DFT results

tetragonal MgIn6Sn (P4/mmm) by r²SCAN => width of hyperbolic range 0.00 eV, mean interband ε2 from 800 to 2500 nm 82
rhombohedral Sr3Ag2In7 (R-3m) by r²SCAN => width of hyperbolic range 0.00 eV, mean interband ε2 from 800 to 2500 nm 42
monoclinic Sr5Pd2Zn5 (C2/m) by r²SCAN => width of hyperbolic range 0.00 eV, mean interband ε2 from 800 to 2500 nm 39
orthorhombic Ti3AsN (Cmcm) by r²SCAN => width of hyperbolic range 0.00 eV, mean interband ε2 from 800 to 2500 nm 42